Computed values

We ran PET-OMAD-S (machine-learned potential) on SnSiS3 (R3c, No. 161) and found that its formation energy from the elements is -0.39 eV/atom.

When calcium zinc copper oxide (CaZnCu4O6) (Pmm2, No. 25) is calculated with MACE-MPA-0 (machine-learned potential), the formation energy from the elements is -1.20 eV/atom.

When copper scandium selenide (CuScSe2) (I-42d, No. 122) is calculated with GGA-PBEsol, the formation energy from the elements is -0.94 eV/atom.

When SnGeO4 (I41/a, No. 88) is calculated with SevenNet-l3i5 (machine-learned potential), the formation energy from the elements is -1.51 eV/atom.

We ran MACE-MPA-0+D3(BJ) (machine-learned potential) on Sn2GeSiO8 (Pmmm, No. 47) and found that its formation energy from the elements is -2.07 eV/atom.

We ran MACE-MPA-0 (machine-learned potential) on hafnium zirconium oxide (HfZr3O8) (P1, No. 1) and found that its formation energy from the elements is -3.58 eV/atom.

We ran GGA-PBE on Ta2TiGe2Si4 (C222, No. 21) and found that its formation energy from the elements is -0.43 eV/atom.

When Sb4S3Te3 (Cm, No. 8) is calculated with PET-OMAD-S+D3(BJ) (machine-learned potential), the formation energy from the elements is -0.21 eV/atom.

We ran r²SCAN on BaGe3 (R-3m) and found that its formation energy from the elements is -0.28 eV/atom.

When sodium thorium fluoride (Na2ThF6) (P-62m, No. 189) is calculated with PET-MAD-S 1.6 (machine-learned potential), the formation energy from the elements is -3.87 eV/atom.

We ran SevenNet-0 (machine-learned potential) on potassium sodium silver selenide (K2Na3Ag3Se4) (Cm, No. 8) and found that its formation energy from the elements is -0.77 eV/atom.

When Ti4N4Cl3Br (Fmm2, No. 42) is calculated with r2SCAN+D3(BJ), the formation energy from the elements is -1.82 eV/atom.

When intermetallic MgY2NiAg (Cmmm, No. 65) is calculated with r²SCAN (remark: doubtful: it includes the strain energy of another functional's geometry), the formation energy from the elements is -0.35 eV/atom.

When ReSTe (P63mc, No. 186) is calculated with MS2 (remark: doubtful: it includes the strain energy of another functional's geometry), the formation energy from the elements is -0.03 eV/atom.

We ran PBE+D3 on MgGe2O5 (Pc, No. 7) (remark: doubtful: it includes the strain energy of another functional's geometry) and found that its formation energy from the elements is -1.79 eV/atom.

When tantalum niobium carbide (Ta3NbC4) (Pm-3m, No. 221) is calculated with PET-OMAD-S (machine-learned potential), the formation energy from the elements is -0.68 eV/atom.